Calculated properties

## gas-phase reaction TiCp2Cl2 + H2O → TiCpCl2(OH) + CpH
r²SCAN-D4//PBE0-D3(BJ) results
remark: not checked against measurements
reaction enthalpy at 298 K: -15.4 kJ/mol

## gas-phase reaction Y(dmap)3 + H2O → Y(OH)(dmap)2 + Hdmap, dmap: 1-dimethylamino-2-propoxo
PBE0-D3(BJ) results
remark: not checked against measurements
reaction enthalpy at 298 K: 42.2 kJ/mol
reaction entropy at 298 K and 1 bar: 67 J/(mol K)

## gas-phase reaction Sc(acac)3 + H2O → Sc(OH)(acac)2 + Hacac, acac: acetylacetonato
ωB97M(2)//PBE0-D3(BJ) results
remark: not checked against measurements
reaction enthalpy at 298 K: 88.5 kJ/mol

## gas-phase reaction CH3CH(CH3)CH2CH(CH3)CH3 → CH3CH(CH3)CH2CHCH3 + CH3
PBE0-D3(BJ) results
remark: not checked against measurements
reaction enthalpy at 298 K: 350.8 kJ/mol
reaction entropy at 298 K and 1 bar: 192 J/(mol K)

## gas-phase reaction ZrCp2Cl2 → ZrCp2Cl + Cl
optB88-vdW//PBE0-D3(BJ) results
remark: not checked against measurements
reaction enthalpy at 298 K: 427.8 kJ/mol

## protonolysis reaction BBr3(g) + CH3OH(g) → BBr2OCH3(g) + HBr(g)
r²SCAN-D4//ωB97X-D3(BJ) results
reaction enthalpy at 298 K: -79.8 kJ/mol

## gas-phase reaction Al(OtBu)3 + H2S → Al(OtBu)2(SH) + tBuOH
PBE0-D3(BJ) results
remark: not checked against measurements
reaction enthalpy at 298 K: 20.2 kJ/mol
reaction entropy at 298 K and 1 bar: 42 J/(mol K)

## gas-phase reaction SiMe3(OMe) + NH3 → SiMe3(NH2) + MeOH
CCSD(T)//PBE0-D3(BJ) results
remark: not checked against measurements
reaction enthalpy at 298 K: 51.5 kJ/mol

## the gas-phase reaction Rh(thd)(cod) + H2 → RhH(cod) + Hthd, cod: 1,5-cyclooctadiene, thd: 2,2,6,6-tetramethyl-3,5-heptanedionato
ωB97M(2)//PBE0-D3(BJ) results
remark: not checked against measurements
reaction enthalpy at 298 K: 193.7 kJ/mol

## gas-phase reaction BiH2(nPr) → BiH3 + propene
ωB97M(2)//PBE0-D3(BJ) results
remark: not checked against measurements
reaction enthalpy at 298 K: 92.4 kJ/mol

## gas-phase reaction AlCl2(NHEt) → AlHCl2 + HN=CHMe
ωB97M-V//PBE0-D3(BJ) results
remark: not checked against measurements
reaction enthalpy at 298 K: 178.9 kJ/mol
Gibbs energy of reaction at 298 K and 1 bar: 131 kJ/mol
Gibbs energy of reaction at 500 K and 1 bar: 97 kJ/mol
Gibbs energy of reaction at 700 K and 1 bar: 63 kJ/mol

## the gas-phase silylation HfI4 + SiH4 → Hf(SiH3)I3 + HI
CCSD(T)//ωB97X-D3(BJ) results
remark: not checked against measurements
reaction enthalpy at 298 K: 191.7 kJ/mol